Simulation summary

compound & symmetry & functional & unscreened Drude plasma energy [eV] & smallest principal value of unscreened ħω_p [eV] & lowest volume plasmon energy Ep [eV] & solar absorptivity of the opaque material [%] & light transmittance τv of a 10 nm layer [%] & spectral width of the hyperbolic regime [eV] \\
\hline
La2Al3Sn & Pmm2 & r²SCAN & 3.35 & 2.93 & 12.80 & 48 & 30 & 0.00 \\